Computed values

r2SCAN+rVV10 gives a gain peak (mostly the O-H stretch of hydrogen-bonded OH bonded to Mo) in the infrared difference spectrum (after less before, reacting groups only, field normal to the surface, 20 cm-1 line width) of the step O-MoCl4* + H2O → O-MoCl3(OH)* + HCl (earlier: MoCl5 binds at O-H and loses Cl as HCl) on α-cristobalite SiO2(101) with a single-silanol density of 4.9 nm⁻² (1.6 nm² cell) (remark: not checked against measurements; the product may have lower forms) a height-matched single-line IR intensity gained per simulation cell of 140 km/mol.
r2SCAN+rVV10 predicts that a gain peak (mostly the Si-H stretch of SiH bonded to three Si) in the infrared difference spectrum (after less before, reacting groups only, field normal to the surface, 20 cm-1 line width) of the step PH3(g) → PH2* + H* (at the two atoms of one dimer (bare Si and bare Si)) on (2×1) reconstruction of clean Si(001) (2.4 nm² cell) (remark: not checked against measurements; this method's intensities are noisy on Si and Ge, and weak ones by twofold or more; the product may have lower forms) has a height-matched single-line IR intensity gained per simulation cell of 12 km/mol.
r2SCAN+rVV10 gives a gain peak (mostly the symmetric C-H stretch of CH3 bonded to Si) in the infrared difference spectrum (after less before, reacting groups only, field normal to the surface, 20 cm-1 line width) of the step O-H* + SiMe3(NMe2) → O-SiMe3* + HNMe2 on hydroxylated monoclinic HfO2(001) slab carrying 7.6 bridging OH groups per square nanometer (1.1 nm² cell) (remark: not checked against measurements; the product may have lower forms) a height-matched single-line IR intensity gained per simulation cell of 1.2 km/mol.
r2SCAN+rVV10 gives a gain peak (mostly the symmetric C-H stretch of CH3 bonded to O) in the infrared difference spectrum (after less before, reacting groups only, field normal to the surface, 20 cm-1 line width) of the step N-H* + Hf(OMe)4 → N-Hf(OMe)3* + MeOH on β-Si3N4(0001) with 6.0 NH2 and 6.0 NH per nm² (1.5 nm² cell) (remark: not checked against measurements; the product may have lower forms) a height-matched single-line IR intensity gained per simulation cell of 100 km/mol.
r2SCAN+rVV10 predicts that a gain peak (mostly the umbrella of CH3 bonded to N; the lower in wavenumber of 2 such) in the infrared difference spectrum (after less before, reacting groups only, field normal to the surface, 20 cm-1 line width) of the step Ge-H* + SiMe3(NMe2) → Ge-NMe2* + SiHMe3 on hydrogen-terminated germanium (100)-(2×1) with one hydrogen atom at each end of every dimer (1.3 nm² cell) (remark: not checked against measurements; this method's intensities are noisy on Si and Ge, and weak ones by twofold or more; the product may have lower forms) has a height-matched single-line IR intensity gained per simulation cell of 1.0 km/mol.